Simulation summary

| compound | space group | case | functional | remark | result |
|---|---|---|---|---|---|
| hexagonal GaAl2P3 (gallium aluminum phosphide) | #186 | - | CAM-B3LYP | - | computed widest gap near the Fermi level 5.123 eV; computed gap between filled and empty levels 5.123 eV |
| rhombohedral RhCo3Pt intermetallic | #160 | (11-20) facet, 3.9-Å-thick slab | DFT-PBEsol | - | surface energy 2.56 J/m² |
| cubic IrSn2 intermetallic | #225 | platinum-for-iridium substitution (Pt_Ir), 1-in-8 replacement | SCAN | doubtful: it includes the strain energy of another functional's geometry | substitution energy -0.82 eV |
| cubic NbCo4Pt intermetallic | #216 | neutral platinum vacancy defect (v_Pt), 24-atom host supercell | DFT-PBEsol | - | density of states within about 0.4 eV of the Fermi level 1.371 states/eV per atom; spin polarisation near the Fermi level -54.33 %; net spin moment of the cell 17.72 μB; largest spin moment on one atom 1.245 μB |
| monoclinic InCrGaF6 (indium chromium gallium fluoride) | #5 | neutral native gallium interstitial (Ga_i), 27-atom host supercell | PBEsol+DMFT | - | largest lasting moment of a d shell in the paramagnet 3.934 μB; largest instantaneous moment of a d shell 3.963 μB |
| trigonal TiNb2SiC4 | #156 | tantalum-for-niobium substitution (Ta_Nb) (site 2 of 2), 1-in-8 replacement | r²SCAN-L | doubtful: it includes the strain energy of another functional's geometry | substitution energy -0.16 eV |
| In4N3P | P3m1 | neutral P vacancy, 32-atom cell, from the pure elements | DFT-HSE06 | doubtful: it includes the strain energy of another functional's geometry | formation energy 0.43 eV |
| hexagonal Ta2RuAl3 intermetallic | #194 | neutral tantalum antisite on the ruthenium site (Ta_Ru), relative to the pure elements, supercell of 36 atoms | DFT-HSE06 | doubtful: it includes the strain energy of another functional's geometry | formation energy 2.10 eV |
| Al4Hf2NbC6 | R-3m | - | BEEF-vdW | - | density of states within about 0.4 eV of the Fermi level 0.188 states/eV per atom |
| orthorhombic Hg2GeTe4 | #42 | - | DFT-HSE06 | - | electron effective mass 0.11 electron masses |
| NaLi2Sb | Fm-3m | (110) surface, 21.5 Å film | DFT-HSE06 | - | electron affinity 2.64 eV |
| tetragonal Sc4CNO2 | #139 | - | DFT (LDA) | - | density of states within about 0.4 eV of the Fermi level 0.205 states/eV per atom |
| Sc3As2Se | Immm | (100) surface, 7.6 Å film | DFT-HSE06 | - | computed band gap 0.00 eV |
| cubic Nb6MnAl intermetallic | #200 | cobalt-for-manganese substitution (Co_Mn), 1-in-4 replacement | MACE-MPA-0 (machine-learned potential) | - | substitution energy 0.21 eV |
| tetragonal Ag6ZnGa intermetallic | #123 | neutral zinc vacancy defect (v_Zn), 32-atom host supercell | DFT-HSE06 | - | density of states within about 0.4 eV of the Fermi level 0.251 states/eV per atom |
| hexagonal NaGeSb | #186 | silicon-for-antimony substitution (Si_Sb), 1-in-8 replacement | MACE-MPA-0 (machine-learned potential) | - | substitution energy 0.76 eV |
| tetragonal Mg3Zr4 intermetallic | #139 | (001) facet, 16.9-Å-thick slab | HSEsol | - | work function 3.26 eV |
| tetragonal NiPt3Pd8Tl4 intermetallic | #139 | - | SOGGA | - | density of states within about 0.4 eV of the Fermi level 0.918 states/eV per atom; spin polarisation near the Fermi level -5.70 %; largest spin moment on one atom 0.211 μB; energy of mixing from PtPd2Tl and NiPd2Tl in the P4/mmm structure 4.04 meV/atom |
| tetragonal CdAg2SiS4 (100) | #121 | 8.3-Å-thick slab | DFT-r2SCAN | - | electron affinity 5.47 eV |
| monoclinic Pt4Ni5 intermetallic | #12 | (110) facet, 6.7-Å-thick slab | DFT-HSE06 | - | magnetic moment 0.81 μB per atom |
| tetragonal La4HfAs5 (lanthanum hafnium arsenide) | #79 | (100) facet, 18.8-Å-thick slab | optB88-vdW | - | work function 3.14 eV |
| Ba3ScHf2O9 | P-3m1 | Nb substituting for Hf, 1 in 4 | DFT-r2SCAN | - | lattice constant a 5.883 Å; lattice constant c 7.216 Å; mean distance from the doped site to its 6 nearest neighbours 2.005 Å; change in volume per atom -1.372 % |
| RhAlCl6 (rhodium aluminum chloride) | - | nickel-for-rhodium substitution (Ni_Rh) in a sheet, 1-in-4 replacement | DFT-HSE06 | - | ionization energy 7.87 eV |
| monoclinic Hf2ZrSe6 (hafnium zirconium selenide) | #12 | sheet, 2 monolayers | rev-vdW-DF2 | - | ionization energy 5.68 eV |